compound  system  functional  remark  Eth (thermochemical, 0 K) [eV]
the gas-phase ion-pair formation e⁻ + Zn(SiMe3) → Zn⁺ + SiMe3⁻ + e⁻  -  PBE0-D3(BJ)//ωB97X-D3(BJ)  not checked against measurements  9.22
the gas-phase dissociative electron attachment e⁻ + TaO(OMe) → TaO + OCH3⁻  -  r2SCAN-D4//ωB97X-D3(BJ)  not checked against measurements  3.25
the gas-phase dissociative ionization e⁻ + SiHFClBr → SiHFCl⁺ + Br + 2 e⁻  -  B2GP-PLYP-D3(BJ)//ωB97X-D3(BJ)  not checked against measurements  12.05
gas-phase dissociative electron attachment e⁻ + AlH(NMe2)2 → Al(NMe2)2⁻ + H  -  ωB97M-V//ωB97X-D3(BJ)  not checked against measurements  2.53
electron-induced ion-pair dissociation of gaseous TaF₅(NH₃) into NH₃⁺ and TaF₅⁻  -  PBE0-D3(BJ)//ωB97X-D3(BJ)  not checked against measurements  10.19
electron-induced ion-pair dissociation of gaseous Ru(CO)₂(PH₃) into PH₃⁺ and Ru(CO)₂⁻  -  ωB97M-V//ωB97X-D3(BJ)  not checked against measurements  10.01
dissociative attachment (e + Sn(OH) → OH⁻ + Sn, gas phase)  -  PBE0-D3(BJ)//ωB97X-D3(BJ)  not checked against measurements; an atom's spin-orbit lowering may be too small  2.05
gas-phase dissociative ionization e⁻ + Cu(hfac)(vtms) → Cu(vtms) + hfac⁺ (rearranged) + 2 e⁻  hfac: hexafluoroacetylacetonato, vtms: vinyltrimethylsilane  ωB97M-V//ωB97X-D3(BJ)  not checked against measurements  15.14
gas-phase electron–TaF₃Cl collision process yielding the TaF₃⁺ fragment ion, a neutral Cl atom and 2 free electrons  -  ωB97M-V//ωB97X-D3(BJ)  not checked against measurements  12.36
dissociative electron attachment to gas-phase BrNO yielding O⁻ and NBr  -  B2GP-PLYP-D3(BJ)//ωB97X-D3(BJ)  not checked against measurements  4.01
the gas-phase dissociative electron attachment e⁻ + SiF2(NHMe) → SiF2 + NHMe⁻  -  ωB97M-V//ωB97X-D3(BJ)  not checked against measurements  1.71
the gas-phase dissociative ionization e⁻ + BMe2(OMe) → BMe(OMe)⁺ + CH3 + 2 e⁻  -  ωB97M-V//ωB97X-D3(BJ)  not checked against measurements  10.01
O atom elimination from TaOCl₂ upon gas-phase electron capture to leave the TaCl₂⁻ anion  -  r2SCAN-D4//ωB97X-D3(BJ)  not checked against measurements; a ground state's spin is unsure  7.04
the gas-phase dissociative ionization e⁻ + MoCpCl → MoCp + Cl⁺ + 2 e⁻  -  B2GP-PLYP-D3(BJ)//ωB97X-D3(BJ)  not checked against measurements  18.37
gas-phase dissociative ionization e⁻ + BiMe → Bi + CH3⁺ + 2 e⁻  -  PBE0-D3(BJ)//ωB97X-D3(BJ)  not checked against measurements  11.80
gas-phase Ru(CO)₂(PH₃)⁺ production via e⁻ + Ru(CO)₃(PH₃) → Ru(CO)₂(PH₃)⁺ + CO + 2e⁻  -  PBE0-D3(BJ)//ωB97X-D3(BJ)  not checked against measurements  8.70
the gas-phase ion-pair formation e⁻ + IrO2Br → IrO2⁺ + Br⁻ + e⁻  -  B2GP-PLYP-D3(BJ)//ωB97X-D3(BJ)  not checked against measurements  10.11
dissociative electron attachment to gas-phase LaOBr yielding O⁻ and LaBr  -  B2GP-PLYP-D3(BJ)//ωB97X-D3(BJ)  not checked against measurements; a ground state's spin is unsure  6.23
gas-phase ion-pair formation e⁻ + AlMeI2 → AlI2⁻ + CH3⁺ + e⁻  -  PBE0-D3(BJ)//ωB97X-D3(BJ)  not checked against measurements  10.72
gas-phase ion-pair formation e⁻ + InCl3(py) → InCl2(py)⁺ + Cl⁻ + e⁻  py: pyridine  ωB97M-V//ωB97X-D3(BJ)  not checked against measurements  6.91
gas-phase dissociative ionization e⁻ + SiCpF2 → SiF2 + Cp⁺ + 2 e⁻  -  ωB97M-V//ωB97X-D3(BJ)  not checked against measurements  9.14
gas-phase electron–C₂F₅I collision process yielding the C₂F₅⁺ fragment ion, a neutral I atom and 2 free electrons  parent molecule: pentafluoroiodoethane  PBE0-D3(BJ)//ωB97X-D3(BJ)  -  11.43
gas-phase Bi(SiH₃)⁺ production via e⁻ + Bi(SiH₃)₂ → Bi(SiH₃)⁺ + SiH₃ + 2e⁻  -  B2GP-PLYP-D3(BJ)//ωB97X-D3(BJ)  not checked against measurements  9.53
gas-phase dissociative ionization e⁻ + Hf(EtCp)(NMe2) → Hf(NMe2)⁺ + EtCp + 2 e⁻  -  B2GP-PLYP-D3(BJ)//ωB97X-D3(BJ)  not checked against measurements  10.04
gas-phase dissociative electron attachment e⁻ + IrCp(CO)(PF3) → Ir(CO)(PF3)⁻ + Cp  -  r2SCAN-D4//ωB97X-D3(BJ)  not checked against measurements  1.88
the gas-phase dissociative ionization e⁻ + HfCl4(PH3) → HfCl3(PH3)⁺ + Cl + 2 e⁻  -  r2SCAN-D4//ωB97X-D3(BJ)  not checked against measurements  11.21
the gas-phase dissociative electron attachment e⁻ + ZrCl3(NH2) → ZrCl3⁻ + NH2  -  ωB97M-V//ωB97X-D3(BJ)  not checked against measurements; a ground state's spin is unsure  2.81
the gas-phase dissociative electron attachment e⁻ + GaHMeCl → GaHMe⁻ + Cl  -  ωB97M-V//ωB97X-D3(BJ)  not checked against measurements  3.61
gas-phase ionizing electron–MoH₂Cl₂ collision yielding Cl + MoH₂Cl⁺ + 2e with the ion in a rearranged structure  -  PBE0-D3(BJ)//ωB97X-D3(BJ)  not checked against measurements  12.01
appearance of Cl⁺ from gaseous RuFCl₂ under electron impact (co-products: RuFCl + 2 e⁻)  -  PBE0-D3(BJ)//ωB97X-D3(BJ)  not checked against measurements  15.43
the gas-phase ion-pair formation e⁻ + dmamp → (CH3)2NCH2C(CH3)2⁺ (rearranged) + O⁻ + e⁻  parent molecule: 1-dimethylamino-2-methyl-2-propoxyl radical  CCSD(T)//ωB97X-D3(BJ)  not checked against measurements  7.89
the gas-phase ion-pair formation e⁻ + Au(CNMe) → Au⁺ + CNMe⁻ (as loosely held pieces) + e⁻  CNMe: methyl isocyanide  B2GP-PLYP-D3(BJ)//ωB97X-D3(BJ)  not checked against measurements  10.43